Computed values

Q: What does optPBE-vdW give for zirconium-site yttrium (YZr) in Zr2PdAl3 (R-3m) (1 in 8)?
A: The energy of substitution is 0.16 eV.